Computed values

TaRuO4 (P21/c, No. 14) / vdW-DF-cx (remark: doubtful: it includes the strain energy of another functional's geometry) / E_form -2.13 eV atom⁻¹
AgInCuSn (Pm, No. 6) / PET-OMat-S (machine-learned potential) / E_form 0.05 eV atom⁻¹